Calculated properties

Q: What does HSE06 at r2SCAN's lattice give for a complex of a zinc-on-gallium substitution and a silicon-on-gallium substitution in zinc-blende GaP (charge state 0, Cs symmetry)?
A: The average distance between the defect Si and its 4 neighbouring P atoms in a supercell of 64 lattice sites sampled at a single k-point is 2.280 Å.